Q: What does r2SCAN give for AgAuF2 (space group R-3m)?
A: The onset of interband transitions is 2.81 eV, the total solar absorptance of an opaque surface is 81 %, the T_lum (film thickness 10 nm) is 85 %, the spectral width of the hyperbolic regime is 0.00 eV and the ⟨ε2^inter⟩ (800–2500 nm) is 0.05.

Task: estimate the r2SCAN result for PdTiO4 (space group Cmmm).
Answer: onset of interband transitions 1.04 eV, total solar absorptance of an opaque surface 67 %, T_lum (film thickness 10 nm) 45 %, spectral width of the hyperbolic regime 0.00 eV and ⟨ε2^inter⟩ (800–2500 nm) 1.3

Task: estimate the r²SCAN+U result for CuPdO2 (space group Pmmm).
Answer: onset of interband transitions 0.87 eV, total solar absorptance of an opaque surface 69 %, T_lum (film thickness 10 nm) 49 %, spectral width of the hyperbolic regime 0.00 eV and ⟨ε2^inter⟩ (800–2500 nm) 2.5

Q: What does r2SCAN give for costibite CoSbS?
A: The onset of interband transitions is 0.87 eV, the total solar absorptance of an opaque surface is 53 %, the T_lum (film thickness 10 nm) is 22 %, the spectral width of the hyperbolic regime is 0.00 eV and the ⟨ε2^inter⟩ (800–2500 nm) is 4.1.

Task: estimate the r²SCAN+rVV10 result for TlS (space group R-3m).
Answer: onset of interband transitions 0.90 eV, total solar absorptance of an opaque surface 59 %, T_lum (film thickness 10 nm) 44 %, spectral width of the hyperbolic regime 0.00 eV and ⟨ε2^inter⟩ (800–2500 nm) 6.5